{"compound": "NbV3O8", "space_group": "C2/m", "method": "GGA-PBEsol", "remark": "doubtful: the cell and its end members may not have kept one structure", "mixing energy relative to VO₂ and NbO₂ in the Cmcm structure [meV per atom]": -15.74}